First-principles data

| Crystal | Case | Theory | Remark | ¹⁷O isotropic hfcc [MHz] | ¹⁷O HFC tensor principal value of least magnitude [MHz] | Intermediate-magnitude principal value of the ¹⁷O hyperfine tensor [MHz] | Largest-magnitude ¹⁷O A-tensor principal component [MHz] |
|---|---|---|---|---|---|---|---|
| non-crystalline InGaZnO4 formed by cooling at 3 kelvin per picosecond | O atom (neighbours Zn at 2.00 Å (which has 4 O), In at 2.24 Å (6 O), In at 2.25 Å (6 O), In at 2.26 Å (6 O); 2.58 Å from the defect) at interstitial H (charge 0; as H on metal; nearest metals Zn at 1.8 Å, Zn at 1.9 Å, In at 2.5 Å, Ga at 2.8 Å and Zn at 3.4 Å) | HSE06 on r2SCAN geometries | a learned potential made the glass; the structure isn't a minimum in HSE06; this form is never the stable one in HSE06 | -20.6 | -4.3 | -4.7 | -52.7 |